DFT results

formula & symmetry & theory & remark & result \\
\hline
LaAcSn$_6$ & P4/mmm, tetragonal & r²SCAN & - & mean atoms-in-molecules (AIM) basin volume for La 23.2 Å3; mean atoms-in-molecules (AIM) basin volume for Ac 25.8 Å3; mean atoms-in-molecules (AIM) basin volume for Sn 30.0 Å3 \\
Ca$_3$Ga$_2$N$_4$ & C2/c, monoclinic & r²SCAN & - & electron density-of-states effective mass 0.28 m_0; electron effective density of states (Nc) at room temperature 3.7e+18 per cm³; spacing of the two lowest CBs 0.26 eV; effective hole mass 0.80 m_0; density-of-states mass m$_d$* for holes 0.95 m_0; effective DOS N$_v$ (T = 300 K) 2.3e+19 per cm³ \\
SrAuAl & P6$_3$/mmc, hexagonal & r²SCAN & - & average Bader charge of Sr 1.40 e; average Bader charge of Au -2.36 e; average Bader charge of Al 0.96 e \\
Sc$_8$Zr & Fmm2, orthorhombic & r²SCAN & - & rigidity modulus 28.3 GPa; modulus of elasticity in tension 73.2 GPa; Poisson's ratio (μ) 0.29; ρ$_{calc}$ 3.36 g/cm^3; bulk modulus −V(∂P/∂V) 58.3 GPa; A^U 2.1 \\
SrIr$_2$Ga$_3$ & Cmcm, orthorhombic & r²SCAN & - & DOS at E$_F$ with SOC 0.37 per eV per atom \\
Rb2NpTaS6 & R-3m & r²SCAN+rVV10 & - & average Bader charge of Rb 0.85 e; average Bader charge of Np 1.98 e; average Bader charge of Ta 2.20 e; average Bader charge of S -0.98 e \\
LaIn2 & Imma & r²SCAN & - & DOS at E$_F$ 0.43 per eV per atom \\
Ti$_2$Cu$_3$Al$_3$ & Pmmm, orthorhombic & r²SCAN & - & average Bader charge of Ti 1.14 e; average Bader charge of Cu -0.97 e; average Bader charge of Al 0.21 e \\
KScBr$_4$ & C2/c, monoclinic & r²SCAN+rVV10 shifted to the HSE06 gap & - & long-wavelength refractive index 1.83; electronic dielectric constant 3.35; RI at 589 nm 1.88; optical anisotropy Δn in the long-wavelength limit 0.068; optical anisotropy Δn (589 nm) 0.083; Abbe number 22 \\
Ta$_5$Nb$_4$Pd$_2$ & C2/m, monoclinic & r²SCAN & - & mean atoms-in-molecules (AIM) basin volume for Ta 17.2 Å3; mean atoms-in-molecules (AIM) basin volume for Nb 16.7 Å3; mean atoms-in-molecules (AIM) basin volume for Pd 19.7 Å3 \\
HfTaMn & Imma, orthorhombic & r²SCAN & - & mean atoms-in-molecules (AIM) basin volume for Hf 15.7 Å3; mean atoms-in-molecules (AIM) basin volume for Ta 19.8 Å3; mean atoms-in-molecules (AIM) basin volume for Mn 16.5 Å3 \\
CaPb$_2$O$_2$Cl$_2$ & C2/m, monoclinic & r²SCAN+rVV10 & - & rigidity modulus 16.0 GPa; modulus of elasticity in tension 41.0 GPa; Poisson's ratio (μ) 0.28; ρ$_{calc}$ 5.94 g/cm^3; bulk modulus −V(∂P/∂V) 27.8 GPa; A^U 1.6 \\
Y2NiIrAl4 & Amm2 & r²SCAN & - & enthalpy of formation -0.8 eV per atom \\
magnesium ditantalate (MgTa$_2$O$_6$) & Pmn2$_1$, orthorhombic & r²SCAN & - & principal component of the electric field gradient at the magnesium site 0.82 ×10²¹ V/m²; electric field gradient asymmetry η at the magnesium nucleus 0.46; magnitude of C$_Q$(Mg) 3.94 MHz; position of the highest-frequency peak in the magnesium NQR spectrum 1.14 MHz; principal component of the electric field gradient at the tantalum site -8.53 ×10²¹ V/m²; electric field gradient asymmetry η at the tantalum nucleus 0.68 \\
Y$_5$AgGa$_4$ & P4/mmm, tetragonal & r²SCAN & - & ρλ along the worst axis 59.6 ×10⁻¹⁶ Ω m² \\
TiMnGa & P6$_3$/mmc, hexagonal & r²SCAN & metallic, and in good metals electrons carry most of the heat & Pugh ratio (K/G) 1.53; speed of sound (longitudinal) 5.58 km s⁻¹; shear sound velocity 3.29 km s⁻¹; mean acoustic wave velocity 3.65 km s⁻¹; Θ$_D$ 440 K; minimal lattice thermal conductivity (k$_{min}$) 1.1 W/mK \\